Calculated properties

Crystal & Space group & Functional & Result \\
\hline
Sr$_{4}$LaPt$_{2}$ & C2/c & DFT-r2SCAN & volume per atom 35.6 Å^3/atom \\
Mn3CoB4 & Cmc21 & DFT-r2SCAN & net magnetic moment μ 0.91 μ_B/atom \\
Sr$_{3}$La$_{2}$Al$_{2}$O$_{7}$(O$_{2}$)$_{2}$ & I4/mmm & DFT-HSE06 & calculated min. direct gap 4.60 eV \\
MnBe$_{3}$ & P6$_{3}$/mmc & DFT-r2SCAN & net magnetic moment μ 0.62 μ_B/atom \\
KBa$_{2}$SnBiH$_{2}$(CN$_{2}$) & P3m1 & DFT-HSE06 & calculated E$_{g}$ 1.41 eV \\
Ca$_{2}$HfSnN$_{4}$ & C2/m & HSE06 with spin-orbit coupling where it matters, at 300 K & electron density-of-states effective mass (HSE06) 1.00 m₀ \\
K$_{2}$LiAgTeSe & P4/nmm & DFT-r2SCAN & volumetric mass density 4.01 g cm⁻³; energy above the lowest-energy combination of other phases 24 meV atom⁻¹; atomization energy per atom 2.89 eV atom⁻¹ \\
Sn5PoTe4 & R3m & DFT-HSE06 & electron Fermi-surface complexity factor calculated with the HSE06 hybrid functional 3.7; minimum eigenvalue of the electron effective mass tensor at the HSE06 level 0.08 m₀; m$_{e}$* (HSE06, heaviest direction) 0.11 m₀; minimum same-k energy spacing from the lowest conduction band to the next near the conduction band minimum in HSE06 0.37 eV; assured Fermi surface complexity factor for electrons from HSE06 3.7; assured m*$_{DOS}$,e (HSE06) 0.23 m₀ \\